| Formula | Space group | System | Method | Remark | ⁴⁵Sc isotropic hfc constant [MHz] | b(⁴⁵Sc) (where A∥ = a + 2b) [MHz] |
|---|---|---|---|---|---|---|
| monoclinic hafnium(IV) oxide | P21/c | niobium–scandium defect pair (NbHf–ScHf), charge -1, spin 1/2, about C1 symmetry, nucleus: Sc with 7 O at 2.06 to 2.31 Å, part of the defect, 3.85 Å from the atom with the most spin | PBEsol on HSE06 geometries | transition-metal guests' couplings missed their lab check | 3.67 | 0.91 |
| 4H-carborundum | - | boron–scandium defect pair (BC–ScSi), 4H polytype, charge -1, spin 1/2, on the hexagonal site of C and the quasi-cubic site of Si, about Cs symmetry, nucleus: Sc with 3 C at 2.11 to 2.15 Å and 1 B at 2.15 Å, part of the defect, 2.15 Å from the atom with the most spin | DD-PBE0 on HSE06 geometries | transition-metal guests' couplings missed their lab check; the orbital term is left out, and may be large | 211 | 32.9 |